one Nb adatom at the A step of Pd(111), the step with a square microfacet by PBEsol (remark: the adatom is metastable, as it's lower once it enters or rearranges the surface) => energy at the lower step edge relative to the terrace -1.545 eV
C_Si near the SiO2/4H-SiC polar-face interfaces (model 3), amorphous SiO2 on 4H-SiC(0001) (Si face), interface no. 1, 4.1 Å from the interface into the SiO2, site with 4 O nearest neighbours by r2SCAN (remark: one site in one model; one charge is only metastable; includes a wider rearrangement of the stack; the same calculation in HSE06 missed its lab check) => +1/0 CTL referenced to the 4H-SiC VBM -1.54 eV
gaseous TaF(OH), name: fluoro(hydroxo)tantalum by binary-encounter-Bethe (BEB) theory on G0W0 levels//ωB97X-D3(BJ) (remark: not checked against measurements; a ground state's spin is unsure) => σ_ion (total, electron impact, 8 eV) 0.133 Å², σ_ion (total, electron impact, 10 eV) 0.829 Å², σ_ion (total, electron impact, 12 eV) 1.51 Å², σ_ion (total, electron impact, 15 eV) 2.58 Å², σ_ion (total, electron impact, 20 eV) 4.43 Å², σ_ion (total, electron impact, 30 eV) 6.75 Å²
amorphous HfO2 with a surface OH density of 6.7 nm⁻², C atom (in CHF2; bonded to H and 2 F, and to O of the surface) of reacted CF2 (turned into CHF2 (with H from the slab, on Hf and O)), adsorbate coverage of 0.84 per nm² by r2SCAN on r2SCAN+rVV10 geometries (remark: one small patch, and a learned potential made the glass; other products may be lower) => ground-state partial charge on C from Bader analysis 1.72 e, q_Bader(C) with the core hole (hole charge included) 0.66 e, number of electrons gained by the adsorbate on core-hole formation from Bader analysis, which overestimates the charge transfer 0.85
amorphous 2:3:1 indium-gallium-zinc oxide, O atom (bonded to 2 In and 1 Ga at 1.81 to 2.18 Å), melt-quench model no. 7, without defects by LAK on r2SCAN geometries (remark: such values missed their lab check; a learned potential made the glass) => ¹⁷O C_Q 4.20 MHz
CHCHNH2/CoSi2(110) with mixed Co/Si termination by r2SCAN+rVV10//rev-vdW-DF2 (remark: the same calculation in rev-vdW-DF2 missed its lab check) => formation energy (gas-phase references: CH4, NH3, H2) 1.62 eV
F/AlN(0001) at θ = 0.75 F per surface Al, C atom (bonded to 3 H and Si, and to Al of the surface) of intact adsorbed SiMe3(NMe2), adsorbate coverage of 1.00 per nm² by r2SCAN ΔSCF on r2SCAN+rVV10 geometries (remark: not checked against measurements; the slab has an unscreened polarization field; a bond of the surface opens) => ΔEB(C 1s) relative to C bound to one Si and 3 H in gaseous (CH3)3SiN(CH3)2 0.67 eV, initial-state C 1s binding-energy shift vs. C bound to 3 H and Si in gas-phase (dimethylamino)trimethylsilane (DMATMS) 2.15 eV, final-state (relaxation) part of the C 1s binding-energy shift vs C bound to 3 H and one Si in gaseous (dimethylamino)trimethylsilane -1.48 eV
the reaction cyclo[CCHCHCHCH]* → cyclo[CCCHCHCH]* + H* on Si/Ti-terminated C54-TiSi2(131) (axes a < b < c) by harmonic transition-state theory on RPBE//rev-vdW-DF2 => log10 kf(200 °C) in s⁻¹ 2.9, log10 kf(300 °C) in s⁻¹ 4.7, log10 kf(400 °C) in s⁻¹ 6.0, log10 of the backward rate constant in site⁻¹ s⁻¹ at 300 °C and unit coverages 5.7
HfZrO4 (Pc), Mg on Hf's site next to interstitial H, net spin 1 μB at charge +2 and 0 μB at charge +1, in a metastable form at charge +1 by HSE06 => total mass-weighted distortion ΔQ (+2/+1) 3.03 amu^½ Å, max. atomic displacement, +2/+1 0.23 Å
monoclinic ZrO2 (P21/c), Nb on Zr's site next to a vacancy of O, charge +2, spin 1/2, on the O site with 3 Zr at a mean 2.09 Å, about C1 symmetry, nucleus: Zr with 7 O at 2.05 to 2.28 Å, 3.4 Å from the atom with the most spin by HSE06 (remark: hardly checked against measurements for such a metal; the isotropic part lacks core polarization) => ⁹¹Zr dipolar hyperfine term T (A∥ = a_iso + 2T) -0.90 MHz
shorted metal-ferroelectric-metal structure of Pca2_1 Hf0.5Zr0.5O2(001) with Ti-terminated TiN(111) as top and bottom electrodes, 8 cation planes thick, ordered alloy, rock-salt TiN strained to fit the film, single domain, polarization counted from cubic fluorite, with Si in place of all the outermost cations at its top interface, polarized toward the top interface by r2SCAN+rVV10 (remark: not checked against measurements; an interface reacted) => electric field in the film perpendicular to the interfaces (positive in the polarisation direction) -2.6 MV/cm
an O vacancy near the interface of amorphous Al2O3 on β-Ga2O3(-201), 1.1 Å into the β-Ga2O3 from interface 1, at a site bonded to 3 Ga by HSE06 (remark: one site in one model; this method missed its lab check) => one third of the trace of the 69Ga hyperfine tensor A, atom with the most spin, charge state +1 805.0 MHz
a parallel bilayer of CdI2-type ZnBr2 on ZrS2 in AbC AbC stacking, sites lettered from the bottom, anions in capitals, strained to a common lattice by HSE06 on r2SCAN+rVV10 geometries (remark: not checked against measurements) => calculated bandgap energy 2.08 eV
a shorted capacitor of polar (Pca21) Hf0.5Zr0.5O2 (001) between Mo(110) electrodes, 8 cation planes thick, ordered alloy, bcc Mo strained to fit the film, abrupt single-domain model, polarization counted from cubic fluorite, with W in place of the metal of the electrode's first plane at its top interface by PBEsol on r2SCAN+rVV10 geometries (remark: not checked against measurements) => shift in the average of the top and bottom electron barriers on switching the polarization from down to up 0.20 eV, net energy change on reversing the polarization from down to up -0.20 J m⁻²
H_i near the Si3N4/Al0.25Ga0.75N interface, both polar faces of Al0.25Ga0.75N, in amorphous Si3N4, 5.7 Å from interface 2 with N-face Al0.25Ga0.75N(000-1), bonded to 1 N in charge state +1 and to 1 Si in charge state -1 by HSE06 (remark: one site in one model; the defect moves or rebonds away from this site; its depth differs with its charge; this method missed its lab check) => thermodynamic charge transition level ε(+1/-1) referenced to the Al0.25Ga0.75N valence band maximum 2.66 eV, trap depth below the Al0.25Ga0.75N conduction band edge, +1/-1 transition 1.06 eV, Et − Ev (+1/-1), a-Si3N4 1.95 eV, trap depth below the conduction band of amorphous Si3N4, +1/-1 transition 2.50 eV
amorphous In-Ga-Zn oxide (In:Ga:Zn = 2:1:3), O atom (bonded to 1 In and 3 Zn; 3.67 Å from the defect) at an O vacancy holding two H (charge 0; as two H on metals; the missing O was bonded to 4 In; nearest metals In at 2.2 Å, In at 2.3 Å, In at 2.4 Å, In at 2.8 Å and Zn at 3.0 Å) by r2SCAN (remark: not checked against measurements; a learned potential made the glass; with the core hole its sign may differ) => initial-state O 1s core-level shift (CLS) from the mean O binding energy in the defect-free film 0.41 eV, change in the atom's initial-state O 1s binding energy on introducing the defect 0.20 eV